| formula | symmetry | case | method | remark | defect formation energy [eV] |
|---|---|---|---|---|---|
| monoclinic lithium monoarsenide | No. 14 | neutral V_As defect (site 1 of 2), Li-rich environment, 32 atoms per supercell | DFT-r2SCAN | - | 0.17 |
| rhombohedral Zr5Hf2C7 | No. 166 | neutral V_Zr defect (site 3 of 3), 42-atom supercell, referenced to the pure elements | DFT-r2SCAN | - | 9.80 |
| rhombohedral CaSrSSe | No. 160 | neutral V_Se defect, 28-atom supercell, referenced to the pure elements | DFT-PBEsol | - | 4.57 |
| monoclinic Au5Pd5Sc2 | No. 12 | neutral V_Pd defect (next to 5 Au, 4 Pd and 3 Sc), 36-atom supercell, referenced to the pure elements | r²SCAN+SOC | doubtful: it includes the strain energy of another functional's geometry | 1.49 |
| In5AlAs6 | P-1 | neutral In vacancy (site 3 of 3), 36-atom cell, from the pure elements | rev-vdW-DF2 | doubtful: it includes the strain energy of another functional's geometry | 1.51 |
| VZr2Te6 | - | neutral v_Te defect (next to 1 V and 2 Zr) in a sheet, 27-atom supercell, referenced to the pure elements | TM | doubtful: it includes the strain energy of another functional's geometry | 2.30 |
| trigonal Al3NiRhIrZr3 | No. 143 | neutral V_Al defect, 27-atom supercell, referenced to the pure elements | DFT-HSE06 | doubtful: it includes the strain energy of another functional's geometry | 3.14 |
| trigonal Al2Cu3CoHf2 | No. 156 | neutral Al_i defect, 32-atom supercell, referenced to the pure elements | r²SCAN+rVV10 | - | 0.31 |
| AgAl5 | P4/mmm | neutral H interstitial, 24-atom cell, Al-rich | OFR2 | doubtful: it includes the strain energy of another functional's geometry | 0.66 |
| tetragonal Au2SrBa4O8 | No. 139 | neutral Sr_i defect, 30-atom supercell, referenced to the pure elements | MACE-MPA-0 (machine-learned potential) | - | -1.24 |
| Ga3NPAs | P3m1 | neutral Ga vacancy (site 4 of 6), 36-atom cell, from the pure elements | r²SCAN+D3(BJ) | - | 2.78 |
| Sc6ReO12 | R-3 | neutral Sc vacancy, 38-atom cell, from the pure elements | DFT-PBEsol | doubtful: the cell isn't fully relaxed | 9.48 |
| hexagonal PdRaO3 | No. 186 | neutral V_Ra defect, 30-atom supercell, referenced to the pure elements | DFT-PBEsol | - | 7.95 |
| monoclinic Ni2Pt3Ti5Ge5 | No. 5 | neutral V_Ti defect (site 3 of 3), 30-atom supercell, referenced to the pure elements | PET-OMat-S (machine-learned potential) | - | 3.62 |
| orthorhombic ordered PtGe0.5Sn0.5 | No. 59 | neutral Pt_Sn defect, 32-atom supercell, referenced to the pure elements | PET-OMat-S (machine-learned potential) | - | 1.39 |
| orthorhombic Sn2In2CuAgS8 | No. 44 | neutral Sn_S defect (next to 1 Cu, 1 In and 2 Sn), 28-atom supercell, referenced to the pure elements | DFT-PBEsol | - | 2.07 |
| tetragonal NbNaRb2OF5 | No. 107 | neutral V_F defect (4-fold site), 30-atom supercell, referenced to the pure elements | PET-MAD-S 1.6 (machine-learned potential) | - | 6.41 |
| MgSc2TaN4 | P2/m | neutral Sc vacancy (site 2 of 2), 32-atom cell, from the pure elements | DFT-HSE06 | doubtful: it includes the strain energy of another functional's geometry | 5.19 |
| SrY3Zn4 | P4/mmm | neutral Sr vacancy, 32-atom cell, from the pure elements | DFT-PBEsol | - | 1.79 |
| monoclinic AlGa6N7 | No. 8 | neutral V_Ga defect (site 3 of 6), 28-atom supercell, referenced to the pure elements | DFT-PBEsol | - | 7.53 |
| cubic AlOsMoLi | No. 216 | neutral Mo_Os defect, 32-atom supercell, referenced to the pure elements | revTPSS | doubtful: it includes the strain energy of another functional's geometry | 1.72 |
| trigonal Zn5CdS4Te2 | No. 156 | neutral Te_Zn defect (site 4 of 5), 36-atom supercell, referenced to the pure elements | DFT (LDA) | doubtful: it includes the strain energy of another functional's geometry | 2.57 |
| tetragonal CuKCs4O2Se | No. 123 | neutral Cu_Se defect, 36-atom supercell, referenced to the pure elements | SevenNet-l3i5 (machine-learned potential) | - | 3.88 |
| Rb₂KAg₃Sb₂ | R-3m | neutral K-on-Rb antisite defect, 32-atom cell, from the pure elements | DFT-PBEsol | - | -0.07 |
| tetragonal ZrHfCN | No. 119 | neutral V_Hf defect (next to 4 C and 2 N), 32-atom supercell, referenced to the pure elements | r²SCAN+SOC | doubtful: it includes the strain energy of another functional's geometry | 6.18 |
| Y4SnPTe2 | P2/m | neutral Te vacancy (site 1 of 2), 32-atom cell, from the pure elements | DFT-HSE06 | doubtful: it includes the strain energy of another functional's geometry | 4.24 |
| tetragonal GaAgLa4 | No. 124 | neutral Ga_La defect, 24-atom supercell, referenced to the pure elements | DFT-HSE06 | doubtful: it includes the strain energy of another functional's geometry | -0.38 |
| Sn2PtS2Se4 | P3m1 | neutral Se vacancy (site 2 of 4), 36-atom cell, from the pure elements | SCAN+rVV10 | doubtful: it includes the strain energy of another functional's geometry | 1.40 |
| cubic Ni4CoHf | No. 216 | neutral V_Co defect, 24-atom supercell, referenced to the pure elements | DFT (LDA) | doubtful: it includes the strain energy of another functional's geometry | 1.21 |
| triclinic GaCuCl2I2 | No. 1 | neutral V_I defect (site 2 of 2), 36-atom supercell, referenced to the pure elements | SCAN+rVV10 | doubtful: it includes the strain energy of another functional's geometry | 2.46 |
| trigonal Ga2InN2As | No. 156 | neutral V_Ga defect (next to 1 N), 24-atom supercell, referenced to the pure elements | SCAN | doubtful: it includes the strain energy of another functional's geometry | 1.60 |
| FePtPd3Ni3 | P-4m2 | neutral Ni-on-Pt antisite, 32-atom cell, from the pure elements | DFT-r2SCAN | - | 0.35 |